First-principles data

Q: What does r2SCAN+rVV10 give for a Cl atom (in Cl4Hf; bonded to Hf; accepting an H bond from N; one of 3 alike) of reacted HfCl4 (turned into Cl4FHf (with F from the slab, on F and Ga)) on GaN(10-10), with one F on each top Ga and one H on each top N (coverage 1.01 per nm²) (remark: other products may be lower)?
A: The Cl-Hf bond distance is 2.41 Å, the H···A contact length of the accepted hydrogen bond (D = N) is 2.49 Å and the z − z(top heavy atom of the adsorbate-free surface) is 1.7 Å.